According to RPBE ΔSCF on r2SCAN+rVV10 geometries, a surface Ta atom (bonded to H and 3 N, and to O of the adsorbate; level with the adsorbate-free surface's top heavy atom) beside reacted acetic acid (split into C2H3O (on Ta), O (on Ta) and H (on Ta)) on bare θ-TaN(0001), ending in Ta (θ = 1.12 nm⁻²) (remark: its lab check passed, but had no case like this; the surface is metastable, as it has a lower form; other products may be lower) has a Ta 4f7/2 binding energy shift relative to the substrate peak of -0.30 eV.